Computed values

Compound, Theory, Differential E_ads(O) at final coverage [eV], Adsorption energy averaged over all adsorbed O atoms [eV]
atomic oxygen on the W(110) surface following a 300 L O₂ exposure at 600 K, the mean of r2SCAN and BEEF-vdW, -3.38, -3.85
oxygen left on a one-atom-thick platinum overlayer on the (0001) face of ruthenium by an exposure of 100 L to O₂ at 300 K, BEEF-vdW (VASP), -0.30, -0.25
atomic oxygen on the Ru(0001) surface following a 1000 L O₂ exposure at 250 K, BEEF-vdW (VASP), -1.30, -2.14
oxygen left on a one-atom-thick rhodium overlayer on the (111) face of iridium by an exposure of 300 L to O₂ at 600 K, r2SCAN (VASP), -1.19, -1.83
"oxygen on a monolayer of Pt on Ir(111), after 3 L of O2 at 350 K", r2SCAN (VASP), -0.73, -0.66
atomic oxygen on the Ti(0001) surface following a 870 L O₂ exposure at 250 K, r2SCAN (VASP), -4.74, -5.74
oxygen left on a one-atom-thick rhodium overlayer on the (0001) face of ruthenium by an exposure of 100 L to O₂ at 300 K, BEEF-vdW (VASP), -1.59, -1.63